Computed values

Formula & Case & Method & Remark & Base-10 logarithm of the reverse rate coefficient in s⁻¹ at 250 °C \\
\hline
bare W(110) slab & reaction [C4H10O3P]H* + Hf(MeCp)2Me(OMe) → [C4H10O3P]Hf(MeCp)2(OMe)* + CH4 (Hf(MeCp)2Me(OMe) = methoxo(methyl)bis(methylcyclopentadienyl)hafnium) at a full inhibitor layer of butylphosphonic acid (bound by BuPO3H2 → PC4H10O3* + ½ H2; 5.4 per nm²), less one molecule per cell,, cell footprint 1.48 nm², gas pressure set to 10 Pa & transition-state theory on r2SCAN+rVV10 & not checked against measurements; a spectator ligand has slipped on or left its metal; the reference layer relaxed to a lower form; with estimated vibrations & 7.5 \\